{"compound": "aqueous cleavage of the As-O bond of As(OH)2-OAs(OH)2 (a cluster model of the native oxide of a III-V compound of As) by acid hydrolysis with H3O⁺", "system": "3 additional explicit H₂O, etchant at 1 mol L⁻¹, associative reaction path", "method": "LC-ωPBE-D3(BJ)/SMD//B3LYP-D4", "remark": "this method missed its lab check; the change with temperature is unreliable; probably too high, as the hydronium must stay beside the bond", "log10 of the reaction rate per bond in 1/s from the Eyring equation at 80 °C with 1 M etchant": 1.3, "log10 of the reaction rate per bond in 1/s from the Eyring equation at 160 °C with 1 M etchant": 1.7}
{"compound": "fluorinated SiO₂ Si-F scission by H2O with HF as the assisting species (Si(OSiH₃)₃-F cluster, aq.)", "system": "3 additional explicit H₂O, etchant at 1 mol L⁻¹, associative reaction path", "method": "LC-ωPBE-D3(BJ)/SMD//B3LYP-D4", "remark": "this method missed its lab check; the change with temperature is unreliable", "log10 of the reaction rate per bond in 1/s from the Eyring equation at 80 °C with 1 M etchant": -1.2}
{"compound": "the aqueous cleavage of the Si-O bond of Si(CH3)2-O in the ring Si(CH3)2O(SiH2O)2 (a cluster model of a low-k organosilicate) by water (helped by H3PO4)", "system": "3 further explicit waters, etchant at 1 mol/L, direct path with no adduct", "method": "PBE0-D3(BJ)/SMD//B3LYP-D4", "remark": "this method missed its lab check; the change with temperature is unreliable", "log10 of the reaction rate per bond in 1/s from the Eyring equation at 80 °C with 1 M etchant": -2.5, "log10 of the reaction rate per bond in 1/s from the Eyring equation at 160 °C with 1 M etchant": -1.5}
{"compound": "oxidation of the Si–Ge bond in the SiGe cluster model Si(GeH₃)(OH)₂-GeH₃ by Cl₂ in aqueous solution", "system": "3 additional explicit water molecules, 1 M etchant, single-step oxidation", "method": "ωB97M-V/C-PCM//B3LYP-D4", "remark": "this method missed its lab check; the change with temperature is unreliable; ωB97M-V's barriers for Ge and SiGe are far above those from measured etch rates", "log10 of the reaction rate per bond in 1/s from the Eyring equation at 80 °C with 1 M etchant": -1.5}
{"compound": "aqueous cleavage of the Si-H bond of Si(OSiH3)2(SiH3)-H (a cluster model of silicon's native oxide) by F⁻", "system": "3 additional explicit H₂O, etchant at 1 mol L⁻¹, associative reaction path", "method": "LC-ωPBE-D3(BJ)/SMD//B3LYP-D4", "remark": "this method missed its lab check; the change with temperature is unreliable", "log10 of the reaction rate per bond in 1/s from the Eyring equation at 80 °C with 1 M etchant": -0.3}
{"compound": "the aqueous cleavage of the Zr-O bond of Zr(OH)3-OSi(OH)3 (a cluster model of a silicate of Zr) by HF2⁻", "system": "3 further explicit waters, etchant at 1 mol/L, a path on which the metal first binds the new group", "method": "LC-ωPBE-D3(BJ)/SMD//B3LYP-D4", "remark": "this method missed its lab check; the change with temperature is unreliable; the metal has fewer neighbors than in many solids, so may react far more easily than its film; the metal may hold too few waters; ωB97M-V's barriers on metals are below measured ones; forms with a further bridge, which can be much lower, were left out", "log10 of the reaction rate per bond in 1/s from the Eyring equation at 80 °C with 1 M etchant": 5.0}
{"compound": "aqueous cleavage of the Si-Si bond of Si(SiH3)(PH2)(OH)-SiH3 (a cluster model of silicon with phosphorus) by HF2⁻", "system": "3 additional explicit H₂O, etchant at 1 mol L⁻¹, associative reaction path", "method": "r2SCAN-D4/SMD//B3LYP-D4", "remark": "this method missed its lab check; the change with temperature is unreliable", "log10 of the reaction rate per bond in 1/s from the Eyring equation at 80 °C with 1 M etchant": 0.5}
{"compound": "Sc–O bond cleavage in Sc(OH)F(H₂O)-OSc(OH)₂(H₂O) (a cluster model of Sc₂O₃) by HCl in aqueous solution", "system": "3 additional explicit water molecules, 1 M preassociated etchant, incoming ligand binds to the metal first", "method": "r2SCAN-D4/SMD//B3LYP-D4", "remark": "this method missed its lab check; the change with temperature is unreliable; the metal has fewer neighbors than in many solids, so may react far more easily than its film; the metal may hold too few waters; ωB97M-V's barriers on metals are below measured ones; forms with a further bridge, which can be much lower, were left out", "lg(k/s⁻¹) per bond from Eyring theory at 80 °C and c(preassociated etchant) = 1 mol/L": 5.3}
{"compound": "B(OH)F-OSi(OH)₃ + OH⁻ reaction in water (B–O cleavage, borosilicate glass cluster model)", "system": "3 additional explicit H₂O, etchant at 1 mol L⁻¹, associative reaction path", "method": "DLPNO-CCSD(T)/CBS//B3LYP-D4 plus ωB97M-V/SMD solvation", "remark": "this method missed its lab check; the change with temperature is unreliable", "log10 of the reaction rate per bond in 1/s from the Eyring equation at 80 °C with 1 M etchant": 3.0}
{"compound": "wet-etch step in which aqueous OH⁻ breaks the Ge-H bond of SiGe (modeled as the cluster Ge(SiH₃)(OH)₂-H)", "system": "3 additional explicit H₂O, etchant at 1 mol L⁻¹, associative reaction path", "method": "DLPNO-CCSD(T)/CBS//B3LYP-D4 plus ωB97M-V/SMD solvation", "remark": "this method missed its lab check; the change with temperature is unreliable; ωB97M-V's barriers for Ge and SiGe are far above those from measured etch rates", "log10 of the reaction rate per bond in 1/s from the Eyring equation at 80 °C with 1 M etchant": -3.3}
{"compound": "aqueous cleavage of the Si-Si bond of SiF-Si across the dimer of a nine-atom cage cut from Si(100) and capped with H (a cluster model of silicon) by water", "system": "adduct-free direct route in pure H₂O, 3 explicit waters in addition to the reactants", "method": "PBE0-D3(BJ)/SMD//B3LYP-D4", "remark": "this method missed its lab check; the change with temperature is unreliable; a lower path may exist", "decadic logarithm of the Eyring–Polanyi rate per bond in s⁻¹ at 80 °C in neat water": -1.3, "decadic logarithm of the Eyring–Polanyi rate per bond in s⁻¹ at 160 °C in neat water": -0.3}
{"compound": "Si-Si bond cleavage in SiH(SiH₃)₂-SiH₃ (a cluster model of silicon) by OH⁻ in aqueous solution", "system": "3 additional explicit H₂O, etchant at 1 mol L⁻¹, associative reaction path", "method": "DLPNO-CCSD(T)/CBS//B3LYP-D4 plus ωB97M-V/SMD solvation", "remark": "this method missed its lab check; the change with temperature is unreliable", "log10 of the reaction rate per bond in 1/s from the Eyring equation at 80 °C with 1 M etchant": 0.8}
{"compound": "aqueous cleavage of the Si-O bond of Si(OH)2-O in the ring Si(OH)2O(Si(OH)2O)2 (a cluster model of strained SiO2) by HF", "system": "3 additional explicit H₂O, etchant at 1 mol L⁻¹, associative reaction path", "method": "LC-ωPBE-D3(BJ)/SMD//B3LYP-D4", "remark": "this method missed its lab check; the change with temperature is unreliable", "log10 of the reaction rate per bond in 1/s from the Eyring equation at 80 °C with 1 M etchant": 3.6}
{"compound": "Ti(OH)₃-NHTi(OH)₃ + OH⁻ reaction in water (Ti–N cleavage, cluster model of an oxidized Ti nitride surface)", "system": "hydrolysis reaction, 3 additional explicit waters, etchant concentration 1 mol/L", "method": "ωB97M-V/C-PCM//B3LYP-D4", "remark": "this method missed its lab check; the change with temperature is unreliable; the metal has fewer neighbors than in many solids, so may react far more easily than its film; the metal may hold too few waters; ωB97M-V's barriers on metals are below measured ones; forms with a further bridge, which can be much lower, were left out", "log10 of the reaction rate per bond in 1/s from the Eyring equation at 80 °C with 1 M etchant": 12.9}
{"compound": "water-induced Si–O bond scission in aqueous Si(OH)F₂-OSiH₃ (a molecular model of SiO₂)", "system": "associative mechanism, in pure water, 3 extra water molecules treated explicitly", "method": "r2SCAN-D4/SMD//B3LYP-D4", "remark": "this method missed its lab check; the change with temperature is unreliable", "decadic logarithm of the Eyring–Polanyi rate per bond in s⁻¹ at 80 °C in neat water": 5.9, "decadic logarithm of the Eyring–Polanyi rate per bond in s⁻¹ at 160 °C in neat water": 5.7}
{"compound": "Ga–Sb bond cleavage in GaCl₂(H₂O)-SbH₂ (a cluster model of GaSb) by HCl in aqueous solution", "system": "3 additional explicit water molecules, 1 M preassociated etchant, incoming ligand binds to the metal first", "method": "PBE0-D3(BJ)/SMD//B3LYP-D4", "remark": "this method missed its lab check; the change with temperature is unreliable; the metal has fewer neighbors than in many solids, so may react far more easily than its film; the metal may hold too few waters; ωB97M-V's barriers on metals are below measured ones", "lg(k/s⁻¹) per bond from Eyring theory at 80 °C and c(preassociated etchant) = 1 mol/L": 2.6}